First-principles data

amorphous Ta₂O₅ with 4.7 OH/nm², reaction SiMe3(NMe2) → SiMe3* + NMe2* (SiMe3(NMe2) = (dimethylamino)trimethylsilane), 1.27 nm² surface unit cell by r2SCAN+rVV10 (remark: one patch of a glass that a learned potential made; the slab has a lower form) => partial charge of the reacting Ta atom at the transition state from Bader analysis 3.00 e, partial charge of the reacting O atom at the transition state from Bader analysis -1.34 e, partial charge of the reacting Si atom at the transition state from Bader analysis 3.00 e, partial charge of the reacting N atom at the transition state from Bader analysis -1.34 e